r2SCAN with semicore states predicts that an O atom (bonded to 1 In, 1 Ga and 1 Zn at 1.83 to 2.10 Å) in amorphous InGaZnO4 (cooled at 270 K/ps) (defect-free, quenched sample 1) (remark: such values missed their lab check; a learned potential made the glass; the sign means little, as η is near 1) has a quadrupole coupling C_Q of ¹⁷O of -2.41 MHz.